DFT results

formula, space group, case, method, remark, CQ(⁵⁵Mn) [MHz]
GaN, -, "Mn incorporated on the Ga sublattice next to Al incorporated on the Ga sublattice (Mn_Ga–Al_Ga), charge +1, spin 3/2, about C1 symmetry, nucleus: Mn with 4 N at 1.87 to 1.93 Å, part of the defect and with the most spin", r2SCAN on HSE06 geometries, "not checked against measurements; the sign means little, as η is near 1", 65.7
zinc-blende SiGe, "F4̄3m, cubic", "Mn incorporated on the Si sublattice (Mn_Si), an ordered alloy, charge -1, spin 2, about Cs symmetry, nucleus: Mn with 4 Ge at 2.46 to 2.52 Å, part of the defect and with the most spin", PBEsol on HSE06 geometries, not checked against measurements; may be spin-contaminated, 46.8
diamond cubic Si, Fd-3m, "Au on Si's site next to interstitial Mn, charge -1, spin 5/2, about C3v symmetry, nucleus: Mn with 9 Si at 2.50 to 2.76 Å and 1 Au at 2.52 Å, part of the defect and with the most spin", DD-PBE0 on HSE06 geometries, not checked against measurements; sensitive to the k-mesh, -36.3
ZrHfO₄, "Pc, monoclinic", "Mn incorporated on the Hf sublattice (Mn_Hf), polar orthorhombic phase, Hf and Zr in alternate (001) planes, charge -1, spin 2, about C1 symmetry, nucleus: Mn with 6 O at 1.93 to 2.44 Å, part of the defect and with the most spin", PBEsol on HSE06 geometries, "not checked against measurements; the sign means little, as η is near 1", -27.0